{"compound": "As3Ga2In2Sb", "space_group": "P3m1, #156", "system": "+1% (0001) biaxial strain, out-of-plane dimension fixed", "method": "rev-vdW-DF2", "calculated band-gap energy [eV]": 0.00}
{"compound": "AgAl2C2Cl8CuO2", "space_group": "P1, #1", "system": "+1.5% strain along the [010] axis, no transverse cell relaxation", "method": "DD-RSH-CAM", "calculated band-gap energy [eV]": 8.42}
{"compound": "SnAg4In3", "space_group": "P-6m2", "method": "r²SCAN+SOC", "calculated band-gap energy [eV]": 0.00}
{"compound": "BBa2HN2", "space_group": "R-3m, #166", "method": "LDA", "calculated band-gap energy [eV]": 2.49}